Simulation summary

formula  space group  functional  remark  energy of mixing from Lu2GaAlO6 and Sc2GaAlO6 in the R3 structure [meV/atom]
LuScGaAlO6  R3, no. 146  DFT (PBE)  doubtful: the cell and its end members may not have kept one structure  2.907